the reaction CHCHC* → CHC* + CH* on Ir(211) precovered with 5.5 O per nm², 1.09 nm² cell by harmonic transition-state theory on r2SCAN+rVV10//rev-vdW-DF2 (remark: the same calculation in rev-vdW-DF2 missed its lab check on clean surfaces' barriers) -> log10 of the forward rate constant in s⁻¹ (200 °C) -1.3, log10 of the forward rate constant in s⁻¹ (300 °C) 1.2, log10 of the forward rate constant in s⁻¹ (400 °C) 3.0, log10 of the backward rate constant in s⁻¹ (300 °C, per site at unit coverages) -1.9
4-cation-layer brookite TiO2(111) slab in vacuum, indexed on a 9.2 × 5.4 × 5.1 Å cell, with 4 HF taken up on each face per 74 Å² cell by r2SCAN+rVV10 (remark: not checked against measurements) -> mean bond length of F bound to 1 cation (at the surface) 1.80 Å, mean Bader charge of F bound to 1 cation (at the surface) -0.65 e, mean bond length of F bound to 2 cations (at the surface) 2.01 Å, mean Bader charge of F bound to 2 cations (at the surface) -0.73 e, mean bond length of O bound to 2 cations (at the surface) 1.83 Å, mean Bader charge of O bound to 2 cations (at the surface) -1.08 e